At the HSE06@PBE level, AuBr [P42/ncm] shows a theoretical band gap of 2.41 eV. According to rigid-ion Morse (force field), ordered Mg0.75Zn0.25O [R-3m] has a lowest ω_opt(Γ) (< 0 if imaginary) of 131.7 cm⁻¹. According to DFT-LDA, GaB5N4As2 [Amm2] has an average DOS within approximately ±0.4 eV of the Fermi level of 0.077 states/eV per atom. According to WC, IrCo3 [P-6m2] ((0001) biaxial strain, ε = -2%) has a magnetic moment of 1.19 Bohr magnetons per atom.